DFT results

Within RPBE//rev-vdW-DF2, the reaction AlCpCl* → AlCl* + (Cp)* on Al-terminated Al3Ti(110) is found to have an activation energy (Ea) relative to the adsorbed reactant state of 0.60 eV.
Within RPBE//rev-vdW-DF2, the reaction IrF5* → IrF4* + F* on Ir(111) (remark: further bonds break past the saddle) is found to have an activation energy (Ea) relative to the adsorbed reactant state of 0.43 eV.
MoO₂* → MoO* + O* on the Si-terminated tetragonal MoSi₂(112) surface was studied in RPBE//rev-vdW-DF2 (remark: a much lower path may exist), where its activation energy (Ea) relative to the adsorbed reactant state equals 1.38 eV.
Mo(CH₃)Cl₃* dissociation into MoCl₃* and CH₃* on Mo(111) was studied in optB88-vdW//rev-vdW-DF2 (remark: the same calculation in rev-vdW-DF2 missed its lab check; only an estimate, as no saddle converged; further bonds break past the saddle; the top lies below the separated reactants or products), where its activation energy (Ea) relative to the adsorbed reactant state equals -0.02 eV.
Within r²SCAN+rVV10//rev-vdW-DF2, the reaction SiH3I* → SiH3* + I* on Si-terminated C49-TiSi2(021) (axes a < c < b) (remark: the same calculation in rev-vdW-DF2 missed its lab check; it probably has a faster way to split; the saddle is mainly another motion than the bond's breaking; further bonds break past the saddle) is found to have an activation energy (Ea) relative to the adsorbed reactant state of 0.00 eV and an ETS − E(gas-phase reactant) of -0.37 eV.
Within rev-vdW-DF2, CH₂CHCC* → CHCHCC* + H* on Ru(101̄5) (remark: this method missed its lab check) is found to have an activation energy (Ea) relative to the adsorbed reactant state of 0.62 eV.
Within rev-vdW-DF2, the reaction SiCl3N(CH3)2* → SiCl2N(CH3)2* + Cl* on Si-terminated TiSi(210) (axes b < c < a) (remark: this method missed its lab check) is found to have an activation energy (Ea) relative to the adsorbed reactant state of 0.27 eV and an ETS − E(gas-phase reactant) of -0.60 eV.
Within rev-vdW-DF2, dissociation of adsorbed C₂H₂ into 2 adsorbed CH on Rh(111) at an O precoverage of 11.9 nm⁻² (lateral cell area: 1.01 nm²) (remark: this method missed its lab check on clean surfaces' barriers; the layer rearranges into a higher form than its reference, and a lower one may exist) is found to have an activation energy (Ea) relative to the adsorbed reactant state of 1.49 eV and an activation barrier for the back reaction starting from separately adsorbed products of 1.40 eV.
Within RPBE//rev-vdW-DF2, dissociation of adsorbed SiHF into adsorbed SiF and an adsorbed H atom on Ni-terminated δ-Ni₂Si(100) (axes b < a < c) is found to have an activation energy (Ea) relative to the adsorbed reactant state of 0.23 eV.
Cl atom transfer from adsorbed SiCl₃OCH₃ to the Si-terminated NbSi₂(101̄2) surface, leaving SiCl₂OCH₃* was studied in r²SCAN+rVV10//rev-vdW-DF2 (remark: the same calculation in rev-vdW-DF2 missed its lab check; DFT didn't follow the whole path), where its activation energy (Ea) relative to the adsorbed reactant state equals 0.53 eV and its ETS − E(gas-phase reactant) equals 0.03 eV.
Within rev-vdW-DF2, the reaction TiCpNCl* → TiNCl* + (Cp)* on N/Ti-terminated TiN(100) (remark: this method missed its lab check; DFT didn't follow the whole path) is found to have an activation energy (Ea) relative to the adsorbed reactant state of 1.36 eV.
the reaction cyclo[CH2CH2CH2CHCHCH]* → chd* + H* on Si-terminated tetragonal WSi2(112) (chd: 1,3-cyclohexadiene) was studied in RPBE//rev-vdW-DF2 (remark: the barrier may be too low, as DFT didn't follow the whole path), where its activation energy (Ea) relative to the adsorbed reactant state equals 0.89 eV.
ScCl₃* → ScCl₂* + Cl* on H-precovered Al/Sc-terminated Al₃Sc(111) (10.3 H/nm²) (lateral cell area: 1.16 nm²) was studied in rev-vdW-DF2 (remark: this method missed its lab check on clean surfaces' barriers; the barrier may be far too high, as the path may not begin at the reactant's lowest pose; the layer rearranges into a higher form than its reference, and a lower one may exist), where its activation energy (Ea) relative to the adsorbed reactant state equals 0.82 eV, its ETS − E(gas-phase reactant) equals -1.61 eV and its ΔETS relative to the clean surface (gas-phase reference for both) equals 0.67 eV.
the decomposition of CH₂N* into HCN* and H* over Ni/Si-terminated NiSi(010) (lattice constants ordered b < a < c) was studied in optB88-vdW//rev-vdW-DF2 (remark: the same calculation in rev-vdW-DF2 missed its lab check), where its activation energy (Ea) relative to the adsorbed reactant state equals 1.07 eV.
Within RPBE//rev-vdW-DF2, CCCC* → CCC* + C* on Al-terminated RuAl(100) is found to have an activation energy (Ea) relative to the adsorbed reactant state of 2.01 eV.
Within rev-vdW-DF2, the cleavage of surface-bound PO into adsorbed O and P atoms on the Ru/Si-terminated (110) facet of RuSi (isostructural with CsCl) (remark: this method missed its lab check) is found to have an activation energy (Ea) relative to the adsorbed reactant state of 0.89 eV.
Within rev-vdW-DF2, the splitting of Al(C₂H₅)I₂* into AlI₂* and C₂H₅* on the Al₃Ta(110) surface with aluminum as the outermost layer (remark: this method missed its lab check) is found to have an activation energy (Ea) relative to the adsorbed reactant state of 0.73 eV and an ETS − E(gas-phase reactant) of -1.53 eV.
Cl atom transfer from adsorbed SiCl₂F₂ to the Si-terminated CoSi₂(111) surface, leaving SiClF₂* was studied in optB88-vdW//rev-vdW-DF2 (remark: the same calculation in rev-vdW-DF2 missed its lab check), where its activation energy (Ea) relative to the adsorbed reactant state equals 1.13 eV and its ETS − E(gas-phase reactant) equals 0.71 eV.
the reaction tmm* → CH2C(CH)CH2* + H* on N-terminated ε-TaN(10-11) (tmm: trimethylenemethane) was studied in optB88-vdW//rev-vdW-DF2 (remark: the same calculation in rev-vdW-DF2 missed its lab check), where its activation energy (Ea) relative to the adsorbed reactant state equals 0.97 eV.
the dissociation step HCp(ad) → Cp(ad) + H(ad) on the Al/Ni termination of NiAl(110) was studied in optB88-vdW//rev-vdW-DF2 (remark: the same calculation in rev-vdW-DF2 missed its lab check), where its activation energy (Ea) relative to the adsorbed reactant state equals 0.53 eV and its ETS − E(gas-phase reactant) equals 0.01 eV.
Within rev-vdW-DF2, CoF₂* → CoF* + F* on Co(0001) (remark: this method missed its lab check) is found to have an activation energy (Ea) relative to the adsorbed reactant state of 0.44 eV.
the reaction AlH2(Me-amd)* → AlH(Me-amd)* + H* on Al-terminated θ-CuAl2(001) (Me-amd: N,N'-dimethylacetamidinate) was studied in r²SCAN+rVV10//rev-vdW-DF2 (remark: the same calculation in rev-vdW-DF2 missed its lab check), where its activation energy (Ea) relative to the adsorbed reactant state equals 0.70 eV and its ETS − E(gas-phase reactant) equals -1.88 eV.
Within optB88-vdW//rev-vdW-DF2, the surface reaction Mo(NH₂)Cl(ads) → Mo(NH)Cl(ads) + H(ads) on the Mo/N-terminated (001) plane of β-Mo₂N (remark: the same calculation in rev-vdW-DF2 missed its lab check; the program warned about an electronic state) is found to have an activation energy (Ea) relative to the adsorbed reactant state of 1.24 eV.
Within optB88-vdW//rev-vdW-DF2, the reaction N(CH3)2* → CH3NCH2* + H* on Si-terminated TaSi2(10-12) (remark: the same calculation in rev-vdW-DF2 missed its lab check) is found to have an activation energy (Ea) relative to the adsorbed reactant state of 1.57 eV.
P(CH₃)₂* dissociation into PCH₃* and CH₃* on Cu(111) was studied in RPBE//rev-vdW-DF2, where its activation energy (Ea) relative to the adsorbed reactant state equals 1.41 eV.
Within RPBE//rev-vdW-DF2, decomposition of adsorbed CHCHCH to adsorbed C₂H₂ and adsorbed CH on Al/Ir-terminated IrAl(110) (remark: a much lower path may exist) is found to have an activation energy (Ea) relative to the adsorbed reactant state of 1.50 eV.
SiH₃F(ads) → SiH₂F(ads) + H(ads) on Ti₅Si₃(0001) with mixed Si/Ti termination was studied in rev-vdW-DF2 (remark: this method missed its lab check; the program warned about an electronic state; the saddle has no imaginary mode on a rigid slab; the barrier may be too low, as DFT didn't follow the whole path; it probably has a faster way to split; the saddle is mainly another motion than the bond's breaking), where its activation energy (Ea) relative to the adsorbed reactant state equals 0.52 eV.
decomposition of adsorbed CH₃N(CH)CCH to adsorbed CH₃NCCH and adsorbed CH on Al/Co-terminated CoAl(110) was studied in optB88-vdW//rev-vdW-DF2 (remark: the same calculation in rev-vdW-DF2 missed its lab check), where its activation energy (Ea) relative to the adsorbed reactant state equals 0.60 eV.